Calculated properties

At the r²SCAN level, MgZn2CdS2Se2 (Pm, no. 6) (remark: doubtful: a label or description may not fit the structure that was computed) shows a lattice constant a of 7.030 Å and a cell parameter along the c axis of 7.031 Å.
According to r²SCAN, Sr2PdCuAs2 (P-6m2, no. 187) has a lattice constant a of 4.261 Å, a cell parameter along the c axis of 8.804 Å, a mass density of 5.938 g cm⁻³ and an average nearest-neighbour interatomic distance of 2.739 Å.
At the r2SCAN+D3(BJ) level, NbSn2PtS8 (P2/m, no. 10) shows a lattice constant a of 5.752 Å, a b-axis lattice constant of 7.160 Å, a cell parameter along the c axis of 6.316 Å, a mass density of 4.992 g cm⁻³, an average nearest-neighbour interatomic distance of 2.453 Å and an interaxial angle β in the conventional cell of 90.24 deg.
At the PBEsol level, BaAl (Imma, no. 74) shows a lattice constant a of 3.982 Å, a b-axis lattice constant of 5.654 Å, a cell parameter along the c axis of 11.24 Å, a mass density of 4.314 g cm⁻³ and an average nearest-neighbour interatomic distance of 3.092 Å. In the lab, BaAl (phase not stated) shows a density of 3.924 g/cm³ (X-ray density).
At the r²SCAN level, MgPb2SnS4 (P2/m, no. 10) (+1.2% uniaxial strain parallel to [100]) shows a lattice constant a of 7.116 Å, a b-axis lattice constant of 4.044 Å, a cell parameter along the c axis of 7.066 Å, a mass density of 5.930 g cm⁻³, an average nearest-neighbour interatomic distance of 2.813 Å and a minimum first-shell distance around Mg of 2.739 Å.
At the HSE06 level, Pb4SnSe5 (R-3m, no. 166) shows a lattice constant a of 4.342 Å, a cell parameter along the c axis of 53.20 Å, a mass density of 7.699 g cm⁻³ and an average nearest-neighbour interatomic distance of 3.064 Å.
At the r²SCAN level, SrCaNCl (P63mc) shows a lattice constant a of 3.756 Å, a cell parameter along the c axis of 13.72 Å, a mass density of 3.510 g cm⁻³, an average nearest-neighbour interatomic distance of 2.627 Å and a minimum nearest-neighbour distance for Ca of 2.478 Å.
At the PBEsol level, Ta2W2MoN5 (P3m1, no. 156) (+0.8% uniaxial strain parallel to [0001]) shows a lattice constant a of 2.875 Å, a cell parameter along the c axis of 14.38 Å, a mass density of 14.44 g cm⁻³, an average nearest-neighbour interatomic distance of 2.181 Å, a minimum first-shell distance around N of 2.152 Å and a first-shell N bond distance (max.) of 2.229 Å.
At the HSE06 level, Li2CrOF5 (Cm, no. 8) shows a lattice constant a of 5.056 Å, a b-axis lattice constant of 8.916 Å, a cell parameter along the c axis of 4.824 Å, a mass density of 2.860 g cm⁻³, an average nearest-neighbour interatomic distance of 1.775 Å and an interaxial angle β in the conventional cell of 109.2 deg.
At the PBEsol level, SrRhGa (P4/nmm, no. 129) shows a lattice constant a of 4.358 Å, a cell parameter along the c axis of 7.327 Å, a mass density of 6.210 g cm⁻³ and an average nearest-neighbour interatomic distance of 2.711 Å.
According to r²SCAN, SrCa2O3 (P-3m1, no. 164) (at 12 gigapascals) has a lattice constant a of 3.368 Å, a cell parameter along the c axis of 8.288 Å, a mass density of 4.400 g cm⁻³, an average nearest-neighbour interatomic distance of 2.368 Å, a minimum first-shell distance around Ca of 2.350 Å and a first-shell Ca bond distance (max.) of 2.351 Å.
According to r2SCAN+rVV10, Nb3Se2Te4 (P3m1, no. 156) (at 2 gigapascals) has a lattice constant a of 3.566 Å, a cell parameter along the c axis of 20.37 Å, a mass density of 7.011 g cm⁻³, an average nearest-neighbour interatomic distance of 2.720 Å, a minimum first-shell distance around Te of 2.771 Å and a first-shell Te bond distance (max.) of 2.778 Å.